Calculated properties

* Si-Si + Cl complex at a regular bond near the Si4O5N2/Si(001) interface, 1.0 Å from interface 1 on the Si side: DFT-r2SCAN (remark: one site in one model; the defect moves or rebonds away from this site; its rebonding leaves an atom further out short of a bond; not checked against measurements) energy released on binding a free Cl atom, with the defect in charge state 0 both before and after 1.72 eV
* Ga dangling bond with three N back-bonds plus an added Cl atom near the interface between SiO2 and the polar faces of Al0.25Ga0.75N, 0.5 Å deep in Al0.25Ga0.75N, measured from interface 1, its cation face (0001) adjoining SiO2: HISS (remark: one site in one model; the site was built around H, so may be tight; a lower structure may be missing; the passivant also bonds to other atoms; not checked against measurements) energy released on binding a free Cl atom, with the defect in charge state 0 both before and after 4.58 eV, energy released on binding a free Cl atom when E_F lies at the top of the Al0.25Ga0.75N valence band 0.96 eV, binding energy relative to an isolated Cl atom with the Fermi level at midgap of Al0.25Ga0.75N (positive = bound) 3.26 eV, E_b vs. free Cl atom (E_F = E_c of Al0.25Ga0.75N, > 0 if bound) 4.24 eV
* Si_2Ge≡Ge• dangling bond with added Cl, near the SiO2/relaxed Si0.25Ge0.75(001) interface, distance from interface 1 into the Si0.25Ge0.75: 0.9 Å: HISS (remark: one site in one model; the site was built around H, so may be tight; a lower structure may be missing; not checked against measurements) energy released on binding a free Cl atom, with the defect in charge state 0 both before and after 3.47 eV, energy released on binding a free Cl atom when E_F lies at the top of the Si0.25Ge0.75 valence band 3.47 eV, binding energy relative to an isolated Cl atom with the Fermi level at midgap of Si0.25Ge0.75 (positive = bound) 3.41 eV, E_b vs. free Cl atom (E_F = E_c of Si0.25Ge0.75, > 0 if bound) 2.85 eV
* Se vacancy decorated with Cl near the amorphous HfO2/monolayer WSe2 interface, defect depth 1.6 Å from interface 1, host monolayer WSe2: HISS (remark: one site in one model; not checked against measurements) energy released on binding a free Cl atom, with the defect in charge state 0 both before and after 3.01 eV, passivation energy relative to a free Cl atom (positive for binding), E_F at the valence-band edge of monolayer WSe2 4.16 eV, binding energy relative to a free Cl atom, positive if bound, Fermi level at the gap center of 1L WSe2 3.25 eV